Calculated properties

Q: What does derived from the Bethe-Salpeter equation (on r2SCAN's bands) and from G0W0 with the Bethe-Salpeter equation (from r2SCAN) give for C8H8BNF2 (P2_1, #4)?
A: The surplus of the singlet energy over twice the triplet energy is 0.37 eV and the triplet exciton energy ET is 0.92 eV.